Computed values

At the OFR2 level, PdTl2F5 (P4/mmm) (remark: doubtful: it includes the strain energy of another functional's geometry) shows an energy of formation of -1.59 eV per atom. At the PET-OMAD-S (machine-learned potential) level, CaZrN2 (R-3m) shows an energy of formation of -1.70 eV per atom. At the SG4 level, PbSnIn2Ag8Sb4 (Cmmm) shows an energy of formation of 0.13 eV per atom. According to r²SCAN+rVV10, PtNbSe2Te2 (P-3m1) has an energy of formation of -0.48 eV per atom.